DFT results

| formula | observed | functional | net magnetic moment μ [μB per atom] |
|---|---|---|---|
| joegoldsteinite (manganese thiochromite) | saturation moment per atom = 0.171 μB (spinel, 1.5 K, extrapolated to zero field, magnetization) | r²SCAN+rVV10 | 0.86 |